We ran ωB97M-V//ωB97X-D3(BJ) on the gas-phase dissociative ionization e⁻ + CoCp(CO)2 → CoCp(CO) + CO⁺ + 2 e⁻ (remark: not checked against measurements; unsure, as CCSD(T) disagrees; the double hybrid and the other functionals disagree) and found that its thermochemical reaction threshold ΔE(0 K) is 15.32 eV. We ran PBEsol + defect scattering theory on off-center Cl on Au's site in AuAl (P21/m) (the 2e Au site whose nearest neighbor is Al at 2.61 Å, cell with β = 92°) (remark: not checked against measurements) and found that its average residual resistivity per at.% over crystal directions, dilute limit is 22.1 μΩ cm per at.%. When the reactant complex of the gas-phase abstraction SnCl2 + SiH3 → SnCl + SiH3Cl (doublet) is calculated with ωB97M-V//ωB97X-D3(BJ) (remark: not checked against measurements), the enthalpy change from the free reactants at 298 K is -87.5 kJ/mol. When dissociative ionization of gaseous CrOCl4 into CrCl4 + O⁺ + 2 e⁻ by electron impact is calculated with r2SCAN-D4//ωB97X-D3(BJ) (remark: not checked against measurements), the thermochemical reaction threshold ΔE(0 K) is 16.18 eV. When RhCl(PF3)2 + SiF2 → Rh(SiClF2)(PF3)2 (insertion, gas phase) is calculated with ωB97X-D3(BJ), the d(Rh-Cl) for the reacting bond of reactant 1 is 2.26 Å, the Mayer bond order of the reacting Rh-Cl bond in the first reactant is 0.86 and the Hirshfeld charge of Rh in the first reactant is 0.13 e. When the reaction C2H6ClOSi* + H* → C2H7ClOSi at a full inhibitor layer of dichlorodimethylsilane (bound by SiMe2Cl2 + H* → SiC2H6Cl* + HCl; 2.8 per nm²) on amorphous SiO2 surface bearing 4.1 OH groups per nm² (1.45 nm² surface unit cell) is calculated with rev-vdW-DF2//r2SCAN+rVV10 (remark: r2SCAN+rVV10 missed its lab check on layers' densities and losses; one patch of a glass that a learned potential made; the slab has a lower form), the activation energy barrier is 1.75 eV, the energy of reaction to the adsorbed products is 1.70 eV, the ΔEr (gaseous product desorbed) is 2.23 eV and the ΔE_des (gaseous product) is 0.53 eV. We ran transition-state theory on optB88-vdW//r2SCAN+rVV10 on the reaction [C6H5N]H* + Hf(NMe2)4 → [C6H5N]Hf(NMe2)3* + HNMe2 (Hf(NMe2)4 = tetrakis(dimethylamido)hafnium) at a full inhibitor layer of aniline (bound by aniline + OH* → C6H6N* + H2O; 2.7 per nm²) on amorphous TiO2 surface bearing 4.1 OH groups per nm² (1.46 nm² surface unit cell, gas-phase pressure of 10 Pa) (remark: not checked against measurements; one patch of a glass that a learned potential made; with estimated vibrations) and found that its log10 of the rate constant from the adsorbed state in s⁻¹ at 250 °C is -3.6. When a surface Ru atom (bonded to H and 9 Ru, and to Si of the adsorbate; 0.1 Å above the adsorbate-free surface's top heavy atom) beside reacted SiHCl3 (split into Cl2Si (on Ru), H (on Ru) and Cl (on Ru)) on bare Ru(0001) (coverage 0.99 per nm²) is calculated with r2SCAN on r2SCAN+rVV10 geometries (remark: other products may be lower), the Ru Bader charge (ground state) is -0.22 e and the final-state Bader charge of Ru, including the core-hole charge is -0.50 e. We ran ωB97M-V//PBE0-D3(BJ) on the gas-phase reaction HfCl3(NMe2) → HfCl2(NMe2) + Cl (remark: not checked against measurements) and found that its BDE at 298 K is 513.9 kJ/mol, its reaction Gibbs energy, ΔrG, at T = 298 K and p = 1 bar is 475 kJ/mol, its reaction Gibbs energy, ΔrG, at T = 500 K and p = 1 bar is 447 kJ/mol and its reaction Gibbs energy, ΔrG, at T = 700 K and p = 1 bar is 420 kJ/mol. We ran HSE06 on r2SCAN geometries on the 90° Lomer dislocation in BN (F-43m) (Burgers vector b = 1/2⟨110⟩, ξ = ⟨110⟩, glide on (001), lowest-energy core configuration among those tried, dipole supercell, d_core–core = 11 Å) (remark: not checked against measurements; the crystal between the cell's cores is strongly sheared) and found that its E/L (core + elastic), B/N core average is 3.664 eV/Å. When Hf(NMe2)4 adsorbed on a free monolayer of MoS2, with one top S in 16 missing (molecular adsorption, coverage 0.72 nm⁻²) is calculated with r2SCAN+rVV10 (remark: not checked against measurements; the gap nearly closes, so it's sensitive to the cell and method), the ΔE_ads (negative means binding) is -0.84 eV. We ran ωB97M-V on the gas-phase reaction Al(Me-amd)(CH3)2 → AlH(CH3)2 + CH3NC(CH3)NCH2 (Me-amd: N,N'-dimethylacetamidinate) (remark: a bond opens before this saddle, over an unknown barrier) and found that its magnitude of the imaginary frequency at the transition state is 360 cm-1, its carbon-hydrogen distance in the activated complex (bond being broken) is 1.916 Å, its aluminum-nitrogen distance in the activated complex (bond being broken) is 1.993 Å and its TS Al···H distance (bond formation) is 1.655 Å. When (2,4-dimethylpentadienyl)(ethylcyclopentadienyl)ruthenium adsorbed on a full inhibitor layer of 3-hexyne (bound by hexyne → C6H9* + ½ H2; 2.8 per nm²), less one molecule per cell, on bare (100) face of TiN (1.78 nm² surface unit cell) is calculated with rev-vdW-DF2//r2SCAN+rVV10 (remark: not checked against measurements; its electronic state is in doubt), the molecular adsorption energy (negative if bound) is -0.81 eV. When the product complex of the gas-phase ligand exchange GeH4 + AlCl3 → GeH3Cl + AlHCl2 (singlet) is calculated with ωB97X-D3(BJ), the d(Al–H) for the bond formed by the reaction is 1.57 Å and the Mayer bond index of the Al-H bond that the reaction creates is 0.96. We ran r2SCAN+rVV10 on HfBr4 adsorbed on a-Si2N2O (1.7 NH2 nm⁻², 3.4 OH nm⁻², 3.4 NH nm⁻²) (molecular adsorption, coverage 0.85 nm⁻²) (remark: not checked against measurements; one small patch, and a learned potential made the glass; the surface is metastable, as it has a lower form) and found that its ΔE_ads (negative means binding) is -1.73 eV. When the reaction O-H* + Ru(EtCp)2 → O-Ru(EtCp)* + EtCpH (Ru(EtCp)2 = bis(ethylcyclopentadienyl)ruthenium) at a full inhibitor layer of trimethoxy(propyl)silane (bound by Si(nPr)(OMe)3 + H* → SiC5H13O2* + CH4O; 2.5 per nm²), less one molecule per cell, on amorphous HfO2 surface bearing 6.7 OH groups per nm² (1.19 nm² surface unit cell) is calculated with ωB97M-V//r2SCAN+rVV10 (remark: not checked against measurements; a surface atom is drawn up, over an unknown barrier; an unconfirmed saddle; one patch of a glass that a learned potential made), the apparent barrier (transition state vs. separated reactants) is 2.62 eV, the transition-state energy relative to the adsorbed state is 3.77 eV and the TS energy on the inhibited surface relative to that on the uninhibited surface, each at its best site is 1.71 eV. We ran LAK + Landauer transport on S at the Σ9 (221)[1-10] symmetric tilt grain boundary in fcc Ir (substituting for Ir, 4.51 solute atoms per nm²) (remark: the same calculation in r2SCAN missed its lab check on pure metals' clean boundaries; may not be converged) and found that its solute-induced increase in specific grain boundary resistance is 0.157 fΩ m², its RA product is 0.832 fΩ m², its 1 − T̄ (T̄ = mean electron transmission probability) is 61.5 % and its areal Landauer conductance is 0.7398 ×10¹⁵ S/m². When the I-transfer step from adsorbed Al(CH3)3I to the Mo(110) surface, Al(CH3)3I* → Al(CH3)3* + I* is calculated with harmonic transition-state theory on rev-vdW-DF2 (remark: this method missed its lab check on barriers; an adsorbate has partly split; a pose with a barely broken bond is lower; further bonds break past the saddle), the log10 kf(200 °C) in s⁻¹ is 12.6, the log10 kf(300 °C) in s⁻¹ is 12.7 and the log10 kf(400 °C) in s⁻¹ is 12.7. When an O atom (bonded to 3 Ga; 3.87 Å from the defect) at an O vacancy (charge +2; the missing O was bonded to 3 Ga; nearest metals Ga at 2.1 Å, Ga at 2.6 Å, Ga at 2.7 Å, Ga at 3.1 Å and Ga at 3.4 Å) in amorphous In-Ga oxide (In:Ga = 1:5) is calculated with HSE06 on r2SCAN geometries (remark: such values missed their lab check; a learned potential made the glass; includes a lasting rearrangement of the glass), the NQCC C_Q for ¹⁷O is 4.99 MHz. We ran ωB97M-V/SMD//B3LYP-D4 with no outer waters on the aqueous conversion of [Al(C6H4O2)2(H2O)2]⁻ (octahedral, singlet, ligand bound by 4 phenolic O) to [Al(C6H4O2)(C6H5O2)(OH)]⁻ (tetrahedral, singlet, ligand bound by 3 phenolic O, protonated at phenolic O) (balanced by liquid water; ligand, in any protonation state: catecholate) (remark: not checked against measurements) and found that its standard Gibbs free energy change at 25 °C is 11.7 kJ/mol. When the reaction H2* → 2 H* on Al/Ni-terminated NiAl(110) precovered with 7.5 Al(CH3) per nm² (0.94 nm² cell) is calculated with RPBE//rev-vdW-DF2 (remark: not checked against measurements), the ΔEr (each adsorbed species calculated separately) is 0.06 eV. We ran PBE0-D3(BJ)//ωB97X-D3(BJ) on gaseous SH (name: sulfanyl radical) (remark: this method's mean absolute error is over its lab check's limit) and found that its adiabatic electron affinity (AEA) is 2.19 eV. We ran scalar-relativistic LDA on an isolated pair of neutral S and Tl atoms (lowest electronic state found, spin-unrestricted) (remark: unlike r2SCAN's) and found that its 2M_S at R = 0.3 Å is 1. We ran scalar-relativistic CCSD(T) on an isolated pair of neutral Mg and Re atoms (lowest electronic state found, head-on collision, by centre-of-mass energy) (remark: not checked against measurements; lacks spin-orbit coupling, which matters here; less sure, as one determinant describes the pair poorly) and found that its distance of closest approach at 1 eV is 2.351 Å.